| Formula | Space group | Case | Functional | Remark | Result |
|---|---|---|---|---|---|
| FePdPt2Ni4 | P-4m2 | - | mBEEF | - | density of states within about 0.4 eV of the Fermi level 0.775 states/eV per atom; spin polarisation near the Fermi level -59.81 %; largest spin moment on one atom 3.249 μB |
| CuAlF5 | Immm | - | r²SCAN | - | net magnetic moment 0.1 μB per atom |
| In3AuAl2Sb6 | Pmm2 | on the lattice of In3GaAl2Sb6 | HSE | - | calculated band gap 0.0 eV |
| BaGe7P12 | R-3 | -2% biaxial strain in the (0001) plane | MACE-MPA-0 (machine-learned potential) | - | volume 21 Å³ per atom |
| CaH2 | Fm-3m | +1% biaxial strain in the (001) plane | GGA-PBEsol | - | energy relative to the unstrained cell 0.685 meV/atom; mean in-plane stress, positive in tension 1.040 GPa |
| Ti3Co2NiSi3 | P3m1 | on the lattice of Hf3Co2NiSi3 | r²SCAN | - | density of states within about 0.2 eV of the Fermi level 0.436 states/eV per atom |
| Fe2AgMg3 | P4/mmm | - | HSE03 | - | density of states within about 0.2 eV of the Fermi level 0.388 states/eV per atom; spin polarisation near the Fermi level -33.77 %; largest spin moment on one atom 3.285 μB |
| PuIn3 | P4/mmm | +0.8% biaxial strain in the (001) plane | GGA-PBEsol | not the ground state | strain normal to the (001) plane -0.730 % |
| Sc2Rh4ZnAl | R-3m | - | r²SCAN | - | density of states within about 0.2 eV of the Fermi level 0.311 states/eV per atom; shear modulus (Hill average) 78.85 GPa; Young's modulus (Hill average) 205.4 GPa; elastic constant C11 279.4 GPa; elastic constant C12 122.5 GPa; elastic constant C13 118.9 GPa |
| Ca2Ag2STeF2 | P4mm | - | rev-vdW-DF2 | - | bulk modulus 64 GPa |
| MnFe3PtNi3 | P-4m2 | - | GGA-PBEsol | - | lattice constant a 3.554 Å; lattice constant c 7.224 Å; density 10.80 g/cm³; mean distance to the nearest neighbour 2.485 Å |
| ZrSn2O6 | P-31m | - | rigid-ion Morse (force field) | - | bulk modulus 223 GPa |